Calculated properties

We ran r2SCAN meta-GGA on the 96 O atoms in amorphous InGaZnO4 of low density (4.75 g/cm³) (defect-free, quenched sample 8) (remark: not checked against measurements; a learned potential made the glass) and found that its SD over atoms of the O 1s chemical shift (initial state) is 0.35 eV, its lowest initial-state O 1s BE shift relative to the site average is -0.94 eV and its max. initial-state O 1s BE shift (vs. the mean of these O atoms) is 0.72 eV.